{"compound": "a single Bi adatom on bare TaC(100)", "system": "unreacted with the surface", "method": "RPBE", "remark": "the same calculation in r2SCAN+rVV10 missed its lab check", "Eb = E_slab + E_atom − E_slab+atom [eV]": 2.27}
{"compound": "single W adatom on α-cristobalite SiO2(101) with 4.9 Si-H per nm²", "system": "without surface reaction", "method": "HSE06+D3(BJ)//r2SCAN+rVV10", "remark": "the same calculation in r2SCAN+rVV10 missed its lab check; rests on an intact structure that is metastable against reacting with the surface", "Eb = E_slab + E_atom − E_slab+atom [eV]": 0.52}
{"compound": "single Ru atom adsorbed on W(110) precovered with a (2×1) half monolayer of O in threefold hollows", "system": "including reactive configurations with the surface", "method": "RPBE", "remark": "the same calculation in r2SCAN+rVV10 missed its lab check; may include a change of the surface itself; it reacts with the surface, and a lower structure may well be missing", "Eb = E_slab + E_atom − E_slab+atom [eV]": 4.97}
{"compound": "single Ru adatom on Si(100)-(2×1), with one OH and one H on each dimer, and every OH on the same side of the row", "system": "including reactive configurations with the surface", "method": "PBEsol", "remark": "the same calculation in r2SCAN+rVV10 missed its lab check; may include a change of the surface itself; an atom lies within the surface; it reacts with the surface, and a lower structure may well be missing", "Eb = E_slab + E_atom − E_slab+atom [eV]": 6.84}
{"compound": "Sb/Cu(100) (single adatom)", "system": "without surface reaction", "method": "r2SCAN+rVV10", "remark": "this method missed its lab check", "Eb = E_slab + E_atom − E_slab+atom [eV]": 3.82}
{"compound": "single W adatom on clean GaAs(110)", "system": "including reactive configurations with the surface", "method": "rev-vdW-DF2", "remark": "the same calculation in r2SCAN+rVV10 missed its lab check; may include a change of the surface itself; an atom lies within the surface; it reacts with the surface, and a lower structure may well be missing", "Eb = E_slab + E_atom − E_slab+atom [eV]": 5.56}
{"compound": "single Mg adatom on θ-TaN(0001), with a full layer of NH in the places of the next N", "system": "without surface reaction", "method": "RPBE", "remark": "the same calculation in r2SCAN+rVV10 missed its lab check; an idealized termination", "Eb = E_slab + E_atom − E_slab+atom [eV]": 1.05}